Simulation summary

tetragonal Ni3Fe13 (P4/mmm) by AM05 => net magnetization 2.11 μ_B/atom
tetragonal AlGa2Sb3 (I-4m2) by PBE => average volume per atom 30.1 A^3/atom
theta-TaN by PBEsol => single-crystal elastic constant C33 858.5 GPa, single-crystal elastic constant C44 255.3 GPa
trigonal AgCo (P3m1), biaxially strained by -0.5% in the (0001) plane by PBEsol => lattice constant a 2.668 Å, lattice parameter c 8.828 Å, ρ_calc 10.18 g/cm3, average nearest-neighbor distance ⟨d_NN⟩ 2.518 Å, shortest Ag–X distance (X in the first shell) 2.668 Å, maximum distance from Ag to its first-shell neighbors 2.936 Å
InAl4N5 (R-3m), -2.25% biaxial strain in the (0001) plane by PBEsol => average volume per atom 8.8 A^3/atom
tetragonal Ni3Co3Fe2 (P4mm) by PBEsol => density of states within about 0.2 eV of the Fermi energy 0.812 states/eV per atom, DOS spin polarization near E_F -52.71 %, largest local spin magnetic moment μ_spin 2.689 Bohr magnetons
beta-Y2Si2O7 (C2/m), +1% strain applied along the [001] axis by HSE06@PBE => calculated band gap E_g 6.67 eV
orthorhombic In2Al2Ba3 (Immm) by PBEsol => average volume per atom 35.6 A^3/atom